First-principles data

formula  symmetry  theory  remark  BSE absorption cross-section at the first N K-edge peak [Mb]
nitratine (sodium nitrate)  R-3c, #167  the Bethe-Salpeter equation for an X-ray absorption spectrum (on r²SCAN's bands)  -  7.28
Ca2ZnAsN  P21/m, #11  the Bethe-Salpeter equation for an X-ray absorption spectrum (on r²SCAN's bands)  -  1.93
tungsten nitride trichloride (WNCl3)  P-1, #2  the Bethe-Salpeter equation for an X-ray absorption spectrum (on r²SCAN's bands)  at one of N's 2 sites  3.20
Sr5Bi3N  I4/mcm  the Bethe-Salpeter equation for an X-ray absorption spectrum (on r²SCAN's bands)  -  2.26
ScAl7N8  Cm, #8  the Bethe-Salpeter equation for an X-ray absorption spectrum (on r²SCAN's bands)  at one of N's 6 sites  1.80